DFT results

DD-PBE0 on HSE06 geometries predicts that vanadium on the silicon site adjacent to a carbon vacancy in 4H-SiC (4H polytype, charge +1, spin 1, on the hexagonal site of C and the hexagonal site of Si, about C3v symmetry, nucleus: C with 4 Si at 1.86 to 1.91 Å, 3.48 Å from the atom with the most spin, mean of 6 alike) has an isotropic ¹³C hyperfine coupling a of 2.69 MHz, an axial ¹³C hyperfine coupling b (A∥ = a + 2b) of 1.41 MHz and a net spin on the atom (in its Voronoi cell) of 0.022 electrons.
DD-PBE0 on HSE06 geometries gives arsenic at a substitutional site adjacent to magnesium at a substitutional site (AsC–MgC) in C in Fd-3m (charge 0, spin 1/2, about C3v symmetry, nucleus: C with 4 C at 1.54 to 1.57 Å, 3.4 Å from the atom with the most spin, mean of 3 alike) an isotropic ¹³C hyperfine coupling a of 10.3 MHz, an axial ¹³C hyperfine coupling b (A∥ = a + 2b) of 0.67 MHz and a net spin on the atom (in its Voronoi cell) of 0.006 electrons.